Simulation summary

When wurtzite Al0.75Sc0.25N with Be on 2.08% of the cation sites and O on 2.08% of the anion sites (zero pressure, single Al35Sc12BeN47O SQS realization, lowest switching path found with all atoms free to move independently, 48 f.u.) is calculated with DFT (LDA) (remark: not checked against measurements), the switching barrier is 65.2 meV per formula unit.